compound; space group; case; theory; result
beta′-RuNb; -; -; DFT (r2SCAN); E_form -0.23 eV atom⁻¹
(010) orthorhombic PtBa3S2 surface; Immm; terminated by PtBa3S2 over PtBa3S2, from the bulk band edges; hybrid DFT (HSE06); IP 4.48 eV